{"formula": "Ga2O3 (amorphous)", "case": "Ga atom (bonded to 4 O at 1.84 to 1.90 Å) (the lower in coupling of 2 such), defect-free, quenched sample 4", "xc": "HSE06 on r2SCAN geometries", "remark": "such values missed their lab check; a learned potential made the glass", "nuclear quadrupole coupling constant C_Q of ⁷¹Ga [MHz]": 12.8}
{"formula": "AlN(10-10) with Al-NH2 and N-H surface groups, one on each top Al and N atom", "case": "reaction N-H* + AlMe2(OiPr) → N-AlMe(OiPr)* + CH4 (first ligand exchange), 0.93 nm² cell", "xc": "RPBE//r2SCAN+rVV10", "remark": "not checked against measurements", "E_ads before reaction (negative = bound) [eV]": -0.16, "ΔE_rxn from the separated reactants to the separated products, at the most favourable site found [eV]": -1.36}
{"formula": "hydroxylated α-Al2O3(0001) with a bridging OH density of 15.3 nm⁻²", "case": "band of the bend of CH bonded to two C and Hf (mixed with the C-C stretch of CH bonded to two C and Hf; the highest in wavenumber of 8 such; one mode per cell) at the reacting site after the step O-H* + Hf(MeCp)2Me(OMe) → O-Hf(MeCp)2(OMe)* + CH4, 1.4 nm² cell", "xc": "PBEsol", "remark": "not checked against measurements; the product may have lower forms", "IR band intensity per simulation cell (electric field along the surface normal) [km/mol]": 0.2}
{"formula": "a 3-atom Pt cluster on TiN(111), with a full layer of NH in the places of the next N", "case": "lowest heaped or upright form", "xc": "r2SCAN+rVV10", "remark": "an idealized termination", "minimum Pt–Pt distance within the cluster [Å]": 2.43, "shortest adsorbate–N(surface) distance [Å]": 2.12, "net Bader charge of the cluster [e]": -0.23, "net spin magnetisation of the cluster by Hirshfeld partitioning [μ_B]": 0.0, "E_adh (vs. isolated cluster at its as-adsorbed geometry, positive if bound) [eV]": 3.01}
{"formula": "hydroxylated monoclinic HfO2(-111), with 2.3 terminal OH and 2.3 bridging OH per nm²", "case": "Al atom (in C4H10Al; bonded to 2 C, and to 2 O of the surface) of the adsorbed product of the step O-H* + AlEt3 → O-AlEt2* + C2H6, coverage 0.76 per nm²", "xc": "r2SCAN on r2SCAN+rVV10 geometries", "remark": "the product may have lower forms", "net Bader charge of the aluminum atom in the ground state [e]": 2.36, "atoms-in-molecules (AIM) charge on Al with the core vacancy present and its charge counted [e]": 2.56, "increase in the adsorbate's Bader electron population with the core hole (an overestimate of the charge transfer)": 0.26}
{"formula": "amorphous In-Ga-Zn-O (In:Ga:Zn = 3:1:2)", "case": "Ga atom (with a share of the trapped electrons; neighbours O at 1.86, 1.88 and 1.97 Å; nearest metal In at 2.61 Å; 4.73 Å from the defect) at interstitial H (charge -1; as a hydroxyl; nearest metals In at 2.3 Å, In at 2.4 Å, In at 2.4 Å, In at 2.8 Å and In at 2.9 Å)", "xc": "r2SCAN", "remark": "a learned potential made the glass; it may ionize in a larger cell; metals trap two of the electrons, and in HSE06 such forms are almost never as stable as charge +1", "ns(defect) − ns(no defect) within the same atom's sphere": 0.09}
{"formula": "Al(N(CH3)2)2(CH3) adsorbed on Al-terminated Al3Ta(110)", "xc": "r2SCAN+rVV10//rev-vdW-DF2", "remark": "the same calculation in rev-vdW-DF2 missed its lab check", "energy of adsorption (negative = exothermic) [eV]": -3.10, "E_f (vs. Al(s), CH4(g), NH3(g), H2(g)) [eV]": 1.38}
{"formula": "wurtzite-type AlN with indium substituted on 50% of the cation sites", "case": "stress-free, one quasi-random Al24In24N48 cell, lowest unconstrained path found for polarization reversal in 48 formula units", "xc": "r2SCAN+rVV10", "remark": "not checked against measurements", "barrier height for polarization switching [meV per formula unit]": 95.4}
{"formula": "gas-phase dissociative electron attachment e⁻ + TeCl(NHMe) → TeCl⁻ + NHMe", "xc": "PBE0-D3(BJ)//ωB97X-D3(BJ)", "remark": "not checked against measurements", "thermochemical threshold at 0 K [eV]": -0.13}
{"formula": "wurtzite GaN with Sr on 8.33% of the cation sites and Sn on 8.33% of the cation sites", "case": "stress-free, one quasi-random Ga40Sr4Sn4N48 cell, uniform polarization reversal through the layered hexagonal structure", "xc": "r2SCAN+rVV10", "remark": "not checked against measurements", "barrier height for polarization switching [meV per formula unit]": 423.2, "E_reversed − E_initial (dopants fixed in place) [meV per formula unit]": 11.8, "Psp (half the switching charge along c) [μC/cm²]": 125.2}
{"formula": "Rh2Si", "sg": "Pnma, #62", "case": "randomly placed Si vacancies, 6.2 per 100 lattice sites, or 19% of the Si sites, atoms at rest, averaged over directions", "xc": "PBEsol + Kubo-Greenwood", "remark": "not checked against measurements; may be somewhat high, as the method gives the perfect crystal a resistivity too; the perfect host distorts too", "electrical resistivity in the T → 0 limit [micro-ohm cm]": 85.8, "ρ_res/c (c = defect concentration) [μΩ cm per % of sites]": 14}
{"formula": "clean Si-Co-Si trilayer-terminated CoSi2(111)", "case": "C atom (bonded to 3 H and S) of intact adsorbed MeSH, coverage 0.91 per nm²", "xc": "r2SCAN ΔSCF on r2SCAN+rVV10 geometries", "remark": "its lab check passed, but had no case like this", "binding energy of the C 1s photoemission line (zero at the Fermi level, calibrated using one measured line) [eV]": 284.77}
{"formula": "gas-phase fragmentation of the RhF2(OH)⁻ anion to RhF2⁻ and neutral OH", "xc": "ωB97M-V//ωB97X-D3(BJ)", "remark": "not checked against measurements", "dissociation energy D_0 [eV]": 2.55}
{"formula": "gaseous RuCl4", "case": "name: ruthenium tetrachloride", "xc": "B2GP-PLYP-D3(BJ)//ωB97X-D3(BJ)", "remark": "a ground state's spin is unsure", "electronic energy of the quintet relative to the singlet [eV]": 0.27, "electronic energy of the triplet state with respect to the singlet state [eV]": 0.33}
{"formula": "an adlayer of Cp on Mo(111)", "case": "1.2 nm² cell", "xc": "r2SCAN+rVV10//rev-vdW-DF2", "remark": "not checked against measurements; a forced packing, past saturation", "average formation energy per adsorbed species at 5.0 per square nanometre, relative to CH4 and H2 in the gas phase [eV]": 5.48, "average formation energy per adsorbed species at 5.8 per square nanometre, relative to CH4 and H2 in the gas phase [eV]": 9.40}
{"formula": "Ru(0001) + 6.0 Cl nm⁻² (terrace)", "case": "etch step *RuO + *Cl → RuOCl(g) (the Ru is an adatom, and takes Cl from the terrace), 1.01 nm² cell", "xc": "r2SCAN+rVV10", "remark": "not checked against measurements; a structure isn't fully relaxed; other bonds change too; the open-shell product is less sure", "reaction energy to the separated products [eV]": 4.22, "desorption energy of the gas-phase product from its most stable adsorbed configuration found [eV]": 5.16}